Computed values

DFT-r2SCAN gives lithiated spinel LiTiO2 a transparency bandwidth above the lowest plasmon energy of 2.21 eV, a chroma C* of 66, a CIE 1976 lightness (L*) of 47, an a* of 54, a CIELAB yellow-blue coordinate b* of 38 and a plasma energy (minimum over polarisation directions) of 1.18 eV.

r²SCAN+rVV10 predicts that AgCuZnGaSe4 in I-4, tetragonal has a transparency bandwidth above the lowest plasmon energy of 0.00 eV, a width of the photon-energy range with indefinite permittivity of 0.01 eV, a chroma C* of 11, a CIE 1976 lightness (L*) of 49, an a* of -5 and a CIELAB yellow-blue coordinate b* of -9.

DFT-r2SCAN predicts that Hg4Ni4OF13 in F-43m, cubic has a transparency bandwidth above the lowest plasmon energy of 0.12 eV, a width of the photon-energy range with indefinite permittivity of 0.00 eV, a chroma C* of 5, a CIE 1976 lightness (L*) of 33, an a* of -3 and a CIELAB yellow-blue coordinate b* of 4.

DFT-r2SCAN predicts that KSr2Ta3O9 in P-3m1, trigonal has a transparency bandwidth above the lowest plasmon energy of 2.98 eV, a width of the photon-energy range with indefinite permittivity of 0.00 eV, a chroma C* of 89, a CIE 1976 lightness (L*) of 56, an a* of 62 and a CIELAB yellow-blue coordinate b* of 64.

r²SCAN+rVV10 predicts that Ba3Bi4O12 in Im-3m has a transparency bandwidth above the lowest plasmon energy of 0.29 eV, a width of the photon-energy range with indefinite permittivity of 0.00 eV, a chroma C* of 11, a CIE 1976 lightness (L*) of 35, an a* of -5 and a CIELAB yellow-blue coordinate b* of -10.

r²SCAN+rVV10 gives Y15Bi4Mg5AsSe15 in Pmm2 a transparency bandwidth above the lowest plasmon energy of 0.00 eV, a width of the photon-energy range with indefinite permittivity of 0.00 eV, a chroma C* of 8, a CIE 1976 lightness (L*) of 52, an a* of -1 and a CIELAB yellow-blue coordinate b* of -8.

DFT-r2SCAN gives Zn3Ga9O16 in P-4m2, tetragonal a transparency bandwidth above the lowest plasmon energy of 4.15 eV, a width of the photon-energy range with indefinite permittivity of 0.00 eV, a chroma C* of 13, a CIE 1976 lightness (L*) of 22, an a* of -3 and a CIELAB yellow-blue coordinate b* of -13.

DFT-r2SCAN gives Mo3O7F2 in Amm2 a transparency bandwidth above the lowest plasmon energy of 1.03 eV, a width of the photon-energy range with indefinite permittivity of 0.13 eV, a chroma C* of 22, a CIE 1976 lightness (L*) of 44, an a* of 19 and a CIELAB yellow-blue coordinate b* of 11.

DFT-r2SCAN predicts that RbNaMgSb in P4/nmm, tetragonal has a transparency bandwidth above the lowest plasmon energy of 0.59 eV, a width of the photon-energy range with indefinite permittivity of 0.76 eV, a chroma C* of 7, a CIE 1976 lightness (L*) of 63, an a* of -4 and a CIELAB yellow-blue coordinate b* of -6.

DFT-r2SCAN predicts that RbBa3Ca12Nb16O48 in Pmmm, orthorhombic has a transparency bandwidth above the lowest plasmon energy of 2.73 eV, a width of the photon-energy range with indefinite permittivity of 0.00 eV, a chroma C* of 73, a CIE 1976 lightness (L*) of 40, an a* of 69 and a CIELAB yellow-blue coordinate b* of 23.

DFT-r2SCAN predicts that AlHf4N5 in P3m1, trigonal has a transparency bandwidth above the lowest plasmon energy of 0.00 eV, a width of the photon-energy range with indefinite permittivity of 0.60 eV, a chroma C* of 21, a CIE 1976 lightness (L*) of 94, an a* of -8 and a CIELAB yellow-blue coordinate b* of 19.

DFT-r2SCAN gives Ti4Si2N7 in P-3m1, trigonal a transparency bandwidth above the lowest plasmon energy of 0.00 eV, a width of the photon-energy range with indefinite permittivity of 0.55 eV, a chroma C* of 34, a CIE 1976 lightness (L*) of 42, an a* of 31 and a CIELAB yellow-blue coordinate b* of -14.